Calculated properties

[GGA-PBEsol] Rb2SrCd2S4 [C2/m]: wavenumber of the lowest-lying optical phonon at the Brillouin zone centre (negative if imaginary) = 46.02 cm⁻¹, ⟨ε_∞⟩ = 4.581, n_∞ (orientational average) = 2.140
[r²SCAN] MgAg2SnSe4 [I-42m] (remark: without LO-TO splitting): highest Γ-point phonon frequency = 280 cm⁻¹
[GGA-PBEsol] SrBaNI [P-6m2]: ε(0) = 22.1
[GGA-PBEsol] Ta2Ru3Al [P4/mmm]: V/N = 14.7 Å^3/atom